MnCl2(10-14), reaction Mn(CH3COO)2* → Mn vacancy + Mn(CH3COO)2(g) at a top Mn atom (originally bonded to 5 Cl), 1.58 nm² cell
functional: HSE06-D3(BJ)//r2SCAN+rVV10
remark: not checked against measurements
E_des(etch product): 3.00 eV

fivefold-coordinated site on ScF₃(100), reaction Sc(CF3COO)* + 2 F* → Sc vacancy + ScF2(CF3COO)(g) at a top Sc atom (originally bonded to 5 F), 1.62 nm² surface cell
functional: HSE06-D3(BJ)//r2SCAN+rVV10
remark: not checked against measurements; includes a rearrangement of the surface; the vacancy's form may be peculiar to r2SCAN+rVV10
E_des(etch product): 6.22 eV

(0001) surface of LaF₃, reaction La(OH)3* → La vacancy + La(OH)3(g) at a top La atom (originally bonded to 9 F), 1.33 nm² surface cell
functional: ωB97M-V//r2SCAN+rVV10
remark: not checked against measurements
E_des(etch product): 6.73 eV

(001) surface of SnF₄, reaction Sn(en)* + 4 F* → Sn vacancy + SnF4(en)(g) (en = ethylenediamine) at a top Sn atom (originally bonded to 6 F), 1.65 nm² surface cell
functional: rev-vdW-DF2//r2SCAN+rVV10
remark: not checked against measurements
E_des(etch product): 3.83 eV

(100)-oriented CaO with a clean surface, reaction CaCl2(TMEDA)* + 2 H* (on O) → Ca vacancy holding 2 H + CaCl2(TMEDA)(g) (TMEDA = tetramethylethylenediamine) at a top Ca atom (originally bonded to 5 O), 1.37 nm² surface cell
functional: HSE06-D3(BJ)//r2SCAN+rVV10
remark: not checked against measurements; a state may be metastable
E_des(etch product): 3.86 eV

F-covered monoclinic HfO₂(1̄11), 18.3 F atoms/nm², reaction Hf(CO)* + 4 F* → Hf vacancy + HfF4(CO)(g) at a top Hf atom (originally bonded to 6 F; already out on the surface, 6.3 Å from its lattice site), restructured surface, 1.31 nm² supercell
functional: HSE06-D3(BJ)//r2SCAN+rVV10
remark: not checked against measurements; a state may be metastable; the surface has many rebuilt forms, and lower ones may exist; the surface is metastable, as it has a lower form
E_des(etch product): 2.64 eV

CaF2(111), reaction Ca(C2H5)2* → Ca vacancy + Ca(C2H5)2(g) at a top Ca atom (originally bonded to 7 F), 1.52 nm² cell
functional: RPBE//r2SCAN+rVV10
remark: not checked against measurements
E_des(etch product): 3.34 eV

In₂O₃(111) (bixbyite, Ia-3, fluorinated surface, 3.4 F/nm²), reaction In(en)* + 3 F* → In vacancy + InF3(en)(g) (en = ethylenediamine) at a top In atom (originally bonded to 3 O and 3 F), 1.78 nm² surface cell
functional: ωB97M-V//r2SCAN+rVV10
remark: not checked against measurements
E_des(etch product): 6.12 eV

(101̄0) surface of LaCl₃, reaction La(OH)* + 2 Cl* → La vacancy + LaCl2(OH)(g) at a top La atom (originally bonded to 8 Cl), 1.96 nm² surface cell
functional: RPBE//r2SCAN+rVV10
remark: not checked against measurements
E_des(etch product): 2.48 eV

HfF₄(100) with a single extra HfF₄ formula unit, reaction HfI3* + F* → HfFI3(g) at the added Hf atom (originally bonded to 6 F), 1.52 nm² surface cell
functional: RPBE//r2SCAN+rVV10
remark: not checked against measurements
E_des(etch product): -0.64 eV

CuBr(110), reaction Cu(CO)* + Br* → Cu vacancy + CuBr(CO)(g) at a top Cu atom (originally bonded to 3 Br), 1.78 nm² cell
functional: HSE06-D3(BJ)//r2SCAN+rVV10
remark: not checked against measurements; the whole slab distorted, so it may not be the real surface
E_des(etch product): 2.16 eV

hexacoordinate site on the (011̄2) face of GaF₃, reaction Ga(OCH3)3* → Ga vacancy + Ga(OCH3)3(g) at a top Ga atom (originally bonded to 6 F), 2.01 nm² surface cell
functional: RPBE//r2SCAN+rVV10
remark: not checked against measurements; a state may be metastable
E_des(etch product): 1.77 eV

(100) surface of LiF, reaction Li(DME)* + F* → Li vacancy + LiF(DME)(g) (DME = 1,2-dimethoxyethane) at a top Li atom (originally bonded to 5 F), 1.18 nm² surface cell
functional: r2SCAN+rVV10
remark: not checked against measurements
E_des(etch product): 3.61 eV

β-Ga₂O₃ (010), clean surface, reaction GaCl3(N2H4)* + 3 H* (on O) → Ga vacancy holding 3 H + GaCl3(N2H4)(g) at a top Ga atom (originally bonded to 3 O), 1.37 nm² surface cell
functional: ωB97M-V//r2SCAN+rVV10
remark: not checked against measurements; a state may be metastable; the surface is metastable, as it has a lower form
E_des(etch product): 3.79 eV

amorphous-state ZrF₄, reaction Zr(C2H5)3* + F* → Zr vacancy + ZrF(C2H5)3(g) at a top Zr atom (originally bonded to 6 F), 1.39 nm² surface cell
functional: RPBE//r2SCAN+rVV10
remark: not checked against measurements; one site of one small amorphous model
E_des(etch product): 0.54 eV

(110) surface of ZnF₂, reaction Zn(tfac)2* → Zn vacancy + Zn(tfac)2(g) (tfac = trifluoroacetylacetonate) at a top Zn atom (originally bonded to 5 F), 1.65 nm² surface cell
functional: rev-vdW-DF2//r2SCAN+rVV10
remark: not checked against measurements; a state may be metastable
E_des(etch product): 1.99 eV

(101̄4) surface of MgCl₂, reaction Mg(dmae)* + Cl* → Mg vacancy + MgCl(dmae)(g) (dmae = 2-dimethylaminoethoxide) at a top Mg atom (originally bonded to 5 Cl), 1.56 nm² surface cell
functional: rev-vdW-DF2//r2SCAN+rVV10
remark: not checked against measurements
E_des(etch product): 3.72 eV

α-PdCl₂ (110), reaction Pd(CH3CN)* + 2 Cl* → Pd vacancy + PdCl2(CH3CN)(g) at a top Pd atom (originally bonded to 4 Cl), 1.55 nm² surface cell
functional: r2SCAN+rVV10
remark: not checked against measurements; a state may be metastable
E_des(etch product): 3.97 eV

(110) surface of CuCl, reaction Cu(CH3CN)* + Cl* → Cu vacancy + CuCl(CH3CN)(g) at a top Cu atom (originally bonded to 3 Cl), 1.60 nm² surface cell
functional: rev-vdW-DF2//r2SCAN+rVV10
remark: not checked against measurements; the whole slab distorted, so it may not be the real surface
E_des(etch product): 1.41 eV

fluorinated MgO(111), with 13.1 F per nm², reaction Mg(CH3)2* → Mg vacancy + Mg(CH3)2(g) at a top Mg atom (originally bonded to 3 O and 3 F), 1.22 nm² cell
functional: RPBE//r2SCAN+rVV10
remark: not checked against measurements
E_des(etch product): 2.58 eV

(110) surface of CuI, reaction Cu(PMe3)* + I* → Cu vacancy + CuI(PMe3)(g) at a top Cu atom (originally bonded to 3 I), 1.52 nm² surface cell
functional: HSE06-D3(BJ)//r2SCAN+rVV10
remark: not checked against measurements; includes a rearrangement of the surface; the vacancy's form may be peculiar to r2SCAN+rVV10
E_des(etch product): 3.62 eV

α-AlF3(11-20), reaction AlBr3* → Al vacancy + AlBr3(g) at a top Al atom (originally bonded to 5 F), 1.39 nm² cell
functional: RPBE//r2SCAN+rVV10
remark: not checked against measurements; a state may be metastable
E_des(etch product): 0.59 eV

(111)-oriented CuO with a clean surface, reaction CuCl2(TMEDA)* + 2 H* (on O) → Cu vacancy holding 2 H + CuCl2(TMEDA)(g) (TMEDA = tetramethylethylenediamine) at a top Cu atom (originally bonded to 3 O), 1.39 nm² surface cell
functional: r2SCAN+rVV10
remark: not checked against measurements; a state may be metastable; another spin state is close in energy; r2SCAN+rVV10 distorts this crystal's cell
E_des(etch product): 2.83 eV

(110)-oriented rutile TiO₂ with a bare surface, reaction Ti(OiPr)4* + 4 H* (on O) → Ti vacancy holding 4 H + Ti(OiPr)4(g) at a top Ti atom (originally bonded to 5 O), 1.15 nm² surface cell
functional: r2SCAN+rVV10
remark: not checked against measurements; a state may be metastable; crowded by its periodic images; sensitive to the slab's thickness
E_des(etch product): 2.44 eV

(100) surface of HfF₄, reaction Hf(en)* + 4 F* → Hf vacancy + HfF4(en)(g) (en = ethylenediamine) at a top Hf atom (originally bonded to 6 F), 1.52 nm² surface cell
functional: RPBE//r2SCAN+rVV10
remark: not checked against measurements
E_des(etch product): 0.86 eV

β-PbF₂ (111) facet, reaction PbI2* → Pb vacancy + PbI2(g) at a top Pb atom (originally bonded to 7 F), 1.35 nm² surface cell
functional: HSE06-D3(BJ)//r2SCAN+rVV10
remark: not checked against measurements; may include a rearrangement of the surface; the vacancy's form may be peculiar to r2SCAN+rVV10
E_des(etch product): 3.06 eV

NiCl₂(101̄4) with a single extra NiCl₂ formula unit, reaction Ni(OCH3)2* → Ni(OCH3)2(g) at the added Ni atom (originally bonded to 4 Cl), 1.44 nm² surface cell
functional: RPBE//r2SCAN+rVV10
remark: not checked against measurements
E_des(etch product): 0.49 eV

(111) surface of BaF₂, reaction Ba(HCOO)2* → Ba vacancy + Ba(HCOO)2(g) at a top Ba atom (originally bonded to 7 F), 1.48 nm² surface cell
functional: ωB97M-V//r2SCAN+rVV10
remark: not checked against measurements
E_des(etch product): 5.38 eV

bare (111) facet of bixbyite-structured Y₂O₃, reaction YCl3(py)2* + 3 H* (on O) → Y vacancy holding 3 H + YCl3(py)2(g) (py = pyridine) at a top Y atom (originally bonded to 5 O), 1.94 nm² surface cell
functional: RPBE//r2SCAN+rVV10
remark: not checked against measurements; a state may be metastable
E_des(etch product): 2.65 eV